{"formula": "NaAgPdF6 (sodium silver palladium fluoride)", "sg": "P-31c, #163", "xc": "r²SCAN", "shortest Pd–F bond length [Å]": 1.94, "shortest Na–F bond length [Å]": 2.28, "shortest Ag–F bond length [Å]": 2.36}
{"formula": "Rb4HfO4 (rubidium hafnium oxide)", "sg": "P-1, #2", "xc": "r²SCAN", "shortest Hf–O bond length [Å]": 1.96, "shortest Rb–O bond length [Å]": 2.78}
{"formula": "In3UPu2Te6 (indium uranium plutonium telluride)", "sg": "C2/m, #12", "xc": "r2SCAN+rVV10", "shortest Pu–Te bond length [Å]": 3.15, "shortest U–Te bond length [Å]": 3.15, "shortest In–Te bond length [Å]": 3.39}
{"formula": "Li4PuO5 (lithium plutonium oxide)", "sg": "I4/m, #87", "xc": "r²SCAN", "shortest Pu–O bond length [Å]": 1.98, "shortest Li–O bond length [Å]": 2.03}
{"formula": "Co-Zn compound CoZn8", "sg": "I4/mmm, #139", "xc": "r²SCAN", "shortest Co–Zn bond length [Å]": 2.59, "nearest-neighbour Zn–Zn distance [Å]": 2.62}
{"formula": "Lu2AlSi2 (lutetium aluminum silicide)", "sg": "Immm, #71", "xc": "r²SCAN", "nearest-neighbour Si–Si distance [Å]": 2.37, "shortest Al–Si bond length [Å]": 2.58, "shortest Lu–Si bond length [Å]": 2.92}
{"formula": "La-Sc-Zn compound LaSc2Zn3", "sg": "P4/mmm, #123", "xc": "r²SCAN", "shortest Sc–Zn bond length [Å]": 2.85, "shortest La–Zn bond length [Å]": 3.26}
{"formula": "CdNiIO6", "sg": "P-31c, #163", "xc": "r²SCAN", "shortest I–O bond length [Å]": 1.89, "shortest Ni–O bond length [Å]": 1.94, "shortest Cd–O bond length [Å]": 2.31}
{"formula": "Ca3In5Br12 (calcium indium bromide)", "sg": "P-62m, #189", "xc": "r2SCAN+rVV10", "shortest Ca–Br bond length [Å]": 2.86, "shortest In–Br bond length [Å]": 3.14}
{"formula": "Ba2Pd4AgSb3", "sg": "P-4m2", "xc": "r²SCAN", "shortest Pd–Sb bond length [Å]": 2.68, "shortest Pd–Ag bond length [Å]": 2.72, "shortest Ba–Ag bond length [Å]": 3.56}
{"formula": "C20H17F5N2O2", "sg": "P1, #1", "xc": "r2SCAN+rVV10", "shortest C–H bond length [Å]": 1.08, "shortest C–N bond length [Å]": 1.27, "shortest C–F bond length [Å]": 1.33, "shortest C–O bond length [Å]": 1.34, "nearest-neighbour C–C distance [Å]": 1.38}
{"formula": "Ba-Al-Bi compound Ba4AlBi8", "sg": "Pmm2, #25", "xc": "r2SCAN+rVV10", "shortest Al–Bi bond length [Å]": 2.79, "nearest-neighbour Bi–Bi distance [Å]": 3.16, "shortest Ba–Bi bond length [Å]": 3.54}